First-principles data

Calculations on substitutional Al neighboring Cr in an interstitial position (Al_Si–Cr_i) in silicon-I (charge 0, spin 5/2, about C3v symmetry, nucleus: Cr with 9 Si at 2.50 to 2.77 Å and 1 Al at 2.51 Å, part of the defect and with the most spin) with r2SCAN on HSE06 geometries (remark: not checked against measurements) yield a ⁵³Cr quadrupole coupling constant of 1.87 MHz.